* Ta5N6 [P6_3/mcm, #193], interstitial C (C(i)) diffusion, C displacing N from its lattice site at rest, top saddle point for migration within (001), 2 N + 3 Ta neighbours of C: r2SCAN meta-GGA (remark: the real crystal is probably full of vacancies, unlike this ideal one) minimum C-N distance 1.75 angstrom, minimum C-Ta distance 1.93 angstrom, distance from C to the nearest ideal N lattice site 1.37 angstrom, jump length λ of the carbon atom 2.66 angstrom
* TaN [P-62m], C migration by the interstitial mechanism, at rest C takes a site of N and pushes that atom out, at the highest saddle for diffusion in three dimensions, C next to 1 N: r2SCAN meta-GGA minimum C-N distance 1.43 angstrom, distance from C to the nearest ideal N lattice site 1.23 angstrom, jump length λ of the carbon atom 1.34 angstrom
* TiAlN2 [I41/amd], C migration by the interstitial mechanism, at rest C takes a site of N and pushes that atom out, at the highest saddle for diffusion in three dimensions, C next to 2 N and 1 Al and 1 Ti: r2SCAN meta-GGA minimum C-N distance 1.61 angstrom, minimum C-Al distance 1.78 angstrom, minimum C-Ti distance 1.84 angstrom, distance from C to the nearest ideal Al lattice site 1.28 angstrom, jump length λ of the carbon atom 2.19 angstrom